Computed values

With r2SCAN with half a core hole, we obtain for an O atom (neighbours Ga at 1.80 Å (which has 4 O), Ga at 1.86 Å (5 O), In at 2.33 Å (6 O); 2.6 Å from the defect) at an O vacancy (charge 0; the missing O was bonded to 3 Ga; nearest metals Ga at 1.6 Å, Ga at 2.0 Å, Ga at 2.1 Å, In at 3.3 Å and Ga at 3.4 Å) in amorphous In-Ga oxide (In:Ga = 1:2) (remark: such values missed their lab check; a learned potential made the glass; includes a lasting rearrangement of the glass) an O K-edge absorption onset shift relative to the same atom without the defect of -0.57 eV and an O K-edge XAS centroid shift vs. the same atom in the defect-free structure of -0.44 eV. Calculations on the reaction CH3CH2OH* → CH3CH2O* + H* on Ru(0001) precovered with 9.8 CO per nm² (1.02 nm² cell) with r2SCAN+rVV10//rev-vdW-DF2 (remark: not checked against measurements) yield a ΔrE for separately adsorbed species of -0.41 eV. With r²SCAN, we obtain for an O atom (bonded to 2 In and 1 Ga; 2.99 Å from the defect) at interstitial H (charge -1; as a hydroxyl; nearest metals In at 2.8 Å, In at 2.8 Å, In at 3.0 Å, In at 3.0 Å and In at 3.2 Å) in In-Ga-O in the amorphous phase (In:Ga at. ratio 2:1) (remark: not checked against measurements; a learned potential made the glass; metals trap two of the electrons, and in HSE06 such forms are almost never as stable as charge +1; includes a lasting rearrangement of the glass; without the cell's charged background, about 0.2 eV higher per unit of positive charge; with the core hole its sign may differ) an initial-state chemical shift of the O 1s binding energy from its mean in the defect-free film of 0.05 eV and an O 1s BE shift (initial state only, same atom, defective minus pristine) of -0.31 eV. With r2SCAN+rVV10, we obtain for an S atom (in OS; bonded to O, and to Ti of the surface) of reacted SOCl2 (split into OS (on Ti) and 2 × Cl (on Ti)) on clean (100) surface of TiN (θ = 0.86 nm⁻²) (remark: other products may be lower) a r(S-O) of 1.64 Å, an adsorbate–surface S–Ti bond length of 2.41 Å and a vertical offset Δz from the highest non-H atom of the pre-adsorption surface of 2.3 Å. With r2SCAN+rVV10, we obtain for the band of the bend of OH bonded to In and Zn (the higher in wavenumber of 2 such; one mode per cell) at the reacting site before the step O-H* + AlMe3 → O-AlMe2* + CH4 on OH-terminated amorphous InGaZnO4 (6.9 OH nm⁻²) (lateral cell size 1.2 nm²) (remark: not checked against measurements; one small patch, and a learned potential made the glass) an infrared band strength per cell for out-of-plane polarisation of 1.9 km/mol. With PBEsol on HSE06 geometries, we obtain for Si at the Ga position next to Te at the P position in zincblende GaP (charge +1, spin 1/2, about C3v symmetry, nucleus: Ga with 4 P at 2.36 to 2.37 Å, 7.74 Å from the atom with the most spin, mean of 6 alike) (remark: this charge is never the stable one; rough, as it's sensitive to the k-mesh; the isotropic part lacks core polarization) a ⁶⁹Ga isotropic hyperfine coupling of 21.9 MHz and an axial hyperfine coupling constant b of ⁶⁹Ga (with A∥ = a + 2b) of 0.69 MHz. With rev-vdW-DF2//r2SCAN+rVV10, we obtain for the ligand transfer F* + TiCl4 → Cl* + TiFCl3, which hands Cl to a top Sc atom (originally bonded to 5 F; already with 2 Cl in place of as many F) on fivefold site of ScF3(100) (lateral cell area of 1.62 nm²) (remark: not checked against measurements; other bonds change too) a reaction energy at infinite separation of both reactants and products of -0.20 eV, a reaction energy to the adsorbed products, referenced to the separated reactants, excluding desorption of -0.60 eV and an energy change on desorption of the gaseous product of 0.40 eV. Calculations on gaseous RhCl2(NH2) (name: amidodichlororhodium) with G0W0@ωB97X-D3(BJ)//ωB97X-D3(BJ) (remark: not checked against measurements; a ground state's spin is unsure) yield a binding energy of occupied level 13, counted from the highest, with levels of like energy grouped of 24.5 eV and a binding energy of occupied level 14, counted from the highest, with levels of like energy grouped of 28.1 eV. With r²SCAN, we obtain for C_i at the 30° Shockley partial in C (#227) (Burgers vector 1/6⟨112⟩, line along ⟨110⟩, glide plane (111), core structure: glide set, with its core atoms paired along the line, one defect per 10.1 Å of line) (remark: this method missed its lab check in Si) a defect–dislocation interaction energy, attraction counted as positive, Fermi energy 0.07 eV above the valence band edge of 4.40 eV and a defect–dislocation interaction energy, attraction counted as positive, Fermi energy 4.16 eV above the valence band edge of 5.64 eV. Calculations on an O atom (bonded to 1 Si at 1.67 Å and 2 Hf at 2.13 to 2.24 Å; bonded to the added Si; 4.4 Å into the monoclinic HfO2(001) from the electrode's outer plane) at Si on Hf's site (2.9 Å into the monoclinic HfO2(001) from the electrode's outer plane) in a stack of monoclinic HfO2(001) slab confined between the (001) faces of two Ti3AlC electrodes with PBEsol ΔSCF on r2SCAN geometries (remark: atoms' shifts narrowly missed their lab check; one small model of the interface; the stack's own moments are left out) yield an O 1s core-level shift relative to the same atom in the defect-free structure of 1.08 eV, an initial-state O 1s binding energy shift relative to the same atom in the defect-free structure of 0.60 eV and a ΔEB^final(O 1s), screening term only, vs. the same atom without the defect of 0.48 eV. Calculations on the reaction GaCl3(g) → GaCl2* + Cl* (dissociative adsorption; GaCl2 goes to the As atom and Cl to the In atom) at two bonded surface atoms (bare In and bare As) on clean InAs (110) facet (1.57 nm² slab cell) with r2SCAN+rVV10 yield a qB(reacting As, TS) of -0.76 e, a qB(reacting In, TS) of 1.00 e, a qB(reacting Ga, TS) of 1.24 e and a qB(reacting Cl, TS) of -0.65 e. With r2SCAN+rVV10, we obtain for a Janus monolayer of SnS-type Sn2SeTe with the SnSe half above and the SnTe half below (search in a 2×2 supercell, lowest structure kept, polar-phase lattice, SG P1) (remark: not checked against measurements; only roughly relaxed, and may have returned to the polar or another known form) an energy referenced to the polar state of 12.00 meV per 4-atom cell, a magnitude of ΔV across it of 0.01 V and a thickness from atomic positions (z_max − z_min) of 2.91 Å. With r²SCAN, we obtain for ZrN (#225) (under uniaxial tension along [110], all other stress components relaxed) (remark: past the first instability in r2SCAN) a volumetric strain at a tensile strain of 37.5% of 21.8 %, a volumetric strain at a tensile strain of 40% of 24.0 %, a volumetric strain at a tensile strain of 42.5% of 26.2 % and a volumetric strain at a tensile strain of 45% of 28.5 %. With PBEsol on HSE06 geometries, we obtain for Al at the B position next to a N-site vacancy in h-BN (#194) (at the measured lattice, charge 0, spin 1/2, about C2 symmetry, nucleus: N with 3 B at 1.43 to 1.46 Å, 1.43 Å from the atom with the most spin, mean of 2 alike) a ¹⁴N Fermi contact hyperfine constant of 1.78 MHz, a ¹⁴N dipolar HFCC A_dip (A∥ = A_iso + 2A_dip) of 0.78 MHz, a ¹⁴N quadrupole coupling constant e²qQ/h of -0.36 MHz and a spin-up minus spin-down electron count in the atom's Voronoi cell of 0.006 electrons. Calculations on the first transition state in the aqueous cleavage of the Si-H bond of Si(SiH3)2(OH)-H (a cluster model of silicon) by NH2O⁻ (3 further explicit waters, etchant at 1 mol/L, associative path; at this point: Si-O forms and H transfer) with B3LYP-D4/C-PCM yield a distance between the central Si and the leaving H of 1.521 Å, an imaginary frequency (absolute value) of 106 cm^-1, a r(Si–O, forming) of 2.311 Å and a forming bond–leaving group bond angle of 177 °. Calculations on a Ga atom (bonded to 5 O; to 4 O without the defect; 3.81 Å from the defect) at an O vacancy holding two H (charge 0; as two H on metals; the missing O was bonded to 3 Ga; nearest metals Ga at 1.7 Å, Ga at 2.1 Å, Ga at 2.9 Å, Ga at 3.2 Å and Ga at 3.5 Å) in amorphous form of Ga2O3 with r²SCAN (remark: not checked against measurements; a learned potential made the glass; with the core hole its sign may differ) yield an initial-state chemical shift of the Ga 1s binding energy from its mean in the defect-free film of 0.32 eV and a Ga 1s BE shift (initial state only, same atom, defective minus pristine) of 0.25 eV. Calculations on a near-interface V_O–H complex for Hf0.5Zr0.5O2/SiO2 on Si(001) (0.1 Å into amorphous Hf0.5Zr0.5O2 from interface 2, the first SiO2/Hf0.5Zr0.5O2 interface) with r²SCAN (remark: one site in one model; not checked against measurements) yield a hydrogen binding energy relative to the interstitial 4.8 Å inside amorphous Hf0.5Zr0.5O2, with the Fermi level at the silicon conduction band minimum (positive if bound) of -0.31 eV. With r²SCAN, we obtain for antisite P on the In sublattice next to Sn at the In position in zincblende InP (charge +1, Cs symmetry, local vibrational mode: the 11th highest of 11, in a phonon gap) (remark: its lab check passed, but had no case like this) a mode frequency (harmonic) of 190 cm^-1. Calculations on interstitial Mg in Dy2O3 (Ia-3) (with the pure elements as reservoirs) with HSE06 (remark: a lower state may be missing; the guest's 4f shell is frozen; not checked against measurements) yield an E_f(q = +2, EF = E_VBM) of -5.45 eV. With harmonic transition-state theory on rev-vdW-DF2, we obtain for the reaction NH2* → NH* + H* on Mo(321) precovered with 14.4 NH per nm² (simulation cell of 1.11 nm² in the surface plane) (remark: this method missed its lab check on clean surfaces' barriers; the barrier may be too high, as the path starts above the reactants' lowest state; the layer rearranges into a higher form than its reference, and a lower one may exist; the search may have missed a lower arrangement of the layer) a log10 of the forward rate coefficient in s⁻¹ at 200 °C of -3.8, a log10 of the forward rate coefficient in s⁻¹ at 300 °C of -0.9, a log10 of the forward rate coefficient in s⁻¹ at 400 °C of 1.2 and a log10(k_rev/s⁻¹) at 300 °C, per site at unit coverages of -1.2. With HSE06-D3(BJ)//r2SCAN+rVV10, we obtain for the reaction ZrBr* + F* + HBr(g) → ZrBr2* + HF(g) at a top Zr atom (originally bonded to 6 F) on ZrF4 in amorphous form (lateral cell area of 1.39 nm²) (remark: not checked against measurements; one site of one small amorphous model) an energy change on ligand uptake of 0.44 eV. Calculations on Pt at the La position in cubic La2O3 (Wyckoff position 24d, coordinated by 6 O at an average distance of 2.45 Å) with r2SCAN with HSE06 band edges yield a ZPL energy for hole capture by the -3 charge state of 2.79 eV, a dFC (hole capture, initial charge state -3) of 0.96 eV, an average phonon energy for hole capture in charge state -3 of 57 meV, a lower limit of the Huang-Rhys parameter for hole capture at q = -3 of 16.8, a classical barrier for nonradiative hole capture in charge state -3 of 0.87 eV and a full width at half maximum of the emission band at 300 K for hole capture at charge -3 of 0.62 eV. With r2SCAN ΔSCF on r2SCAN+rVV10 geometries, we obtain for a surface Ge atom (bonded to 3 Ge, and to P of the adsorbate; 0.7 Å below the adsorbate-free surface's top heavy atom) beside intact adsorbed PH3 on clean Ge(100)-p(2×2) with buckled dimers (θ = 0.78 nm⁻²) (remark: its lab check passed, but had no case like this; a 3p hole stands in for the 3d one) a Ge 3d5/2 core-level binding energy (CLBE, from the surface's pre-adsorption vacuum level, aligned to one measured peak) of 34.12 eV, a ΔEB(Ge 3d5/2) relative to the substrate line of 0.32 eV, a Ge 3d5/2 CLS in the initial-state approximation, relative to the substrate peak of 0.17 eV and a final-state contribution to the Ge 3d5/2 core-level shift relative to the substrate peak of 0.15 eV. Calculations on H_i in a-InGaSnZnO (In:Ga:Sn:Zn = 2:1:1:2) with r²SCAN (remark: a learned potential made the glass; not checked against measurements; leaves out levels buried in the valence band; some of its traps are shallow in r2SCAN, and may ionise in a larger cell) yield a std. dev. over sites of the occupied Kohn-Sham defect eigenvalue, charge -1, hydroxyl adjacent to two trapped electrons of 0.38 eV. Calculations on hydroxylated monoclinic ZrO2(001) with 7.5×10¹⁴ bridging OH/cm², after adsorbing 5.6×10¹⁴ HF/cm² (lateral cell area of 1.07 nm²) with r2SCAN+rVV10 (remark: a lower structure may exist; a rebuilt layer, which a real surface needn't reach) yield an average Bader charge on added H atoms coordinated to 1 O of 0.64 e and an average H–O bond length of added H bonded to 1 O of 0.975 Å. With PBEsol on HSE06 geometries, we obtain for Rh at the Ga position in hexagonal GaN (charge +1, spin 1/2, about C1 symmetry, nucleus: Ga with 4 N at 1.93 to 1.98 Å, 3.25 Å from the atom with the most spin) (remark: the isotropic part lacks core polarization) a ⁶⁹Ga isotropic hyperfine coupling of 41.0 MHz and an axial hyperfine coupling constant b of ⁶⁹Ga (with A∥ = a + 2b) of 3.27 MHz. Calculations on gaseous As(NEt2)(OH) (name: (diethylamido)(hydroxo)arsenic) with ωB97M-V//ωB97X-D3(BJ) (remark: not checked against measurements) yield an adiabatic ionization energy (AIE) of 6.10 eV. Calculations on one impact of a neutral 25 eV Ar atom on α-cristobalite SiO2(101) with 4.9 single silanols per nm², after adding 4.9 HCl per nm² (normal incidence, aimed 0.1 Å from the highest Si atom, on a line passing 1.42 Å from Cl 2.3 Å above the top and 0.07 Å from H 0.8 Å above the top, slab at 0 K) with PBEsol on r2SCAN geometries (remark: not checked against measurements; one trajectory, not a mean) yield a residual energy change ΔE (relaxed slab and departed species at rest minus unperturbed slab and free projectile) of 1.30 eV. With ωB97M-V//ωB97X-D3(BJ), we obtain for gaseous La(OEt)3 (name: triethoxolanthanum) a positive-ion energy change on relaxing from the neutral's geometry of -0.92 eV and a change in anion energy upon geometry optimization from the neutral structure of -0.03 eV. Calculations on a Ga atom (bonded to 5 O at 1.81 to 2.35 Å) in amorphous In-Ga-Zn oxide (In:Ga:Zn = 1:3:2) (defect-free, quenched sample 6) with r2SCAN with semicore states (remark: such values missed their lab check; a learned potential made the glass; the sign means little, as η is near 1) yield a C_Q(⁷¹Ga) of 20.8 MHz. With r2SCAN+rVV10 on r2SCAN geometries, we obtain for the recoil ejection of SiH3 from the surface of H-terminated Si(111) (one H per surface Si) after addition of 3.5 HCl per nm² (center-of-mass impulse on SiH3 along the outward normal, with its Si atom 0.89 Å below the highest atom and 1 Si-Si bond to the substrate, cell area 1.15 nm², T = 0 K) (remark: the same calculation in r2SCAN missed its lab check on differences between elements' cohesive energies) an energy to remove a neutral SiH3 fragment to infinity without any relaxation of 3.19 eV. With r2SCAN+rVV10, we obtain for MeOH adsorbed on AlN(10-10), with one NH2 on each top Al and one H on each top N (adsorbed as the whole molecule, 1.08 per square nanometre) (remark: not checked against measurements) an Ead (negative values indicate attraction to the surface) of -0.60 eV.